orthorhombic ScNi<sub>2</sub>Pt<sub>2</sub>Au [Imm2], (001) biaxial strain, ε = +1.6% / PET-MAD-S 1.6 (machine-learned potential) / energy relative to the unstrained cell: 5.422 meV/atom / mean in-plane stress, positive in tension: 3.476 GPa
Cr4ZnGa [P4/nmm] / DFT-PBEsol (remark: not the ground state; doubtful; without LO-TO splitting) / top optical phonon: 343 cm⁻¹
monoclinic Mg<sub>2</sub>Mn<sub>2</sub>S<sub>3</sub>Se [Cm], uniaxial [001] strain of +3%, laterally clamped / M06-2X / net moment: 0.0 μB per atom
monoclinic Zr<sub>3</sub>HfSe<sub>2</sub>Te<sub>6</sub> [P2/m], (010) biaxial strain, ε = +1.2% / rev-vdW-DF2 / density of states within about 0.4 eV of the Fermi level: 0.300 states/eV per atom / energy relative to the unstrained cell: 1.643 meV/atom / mean in-plane stress, positive in tension: 0.700 GPa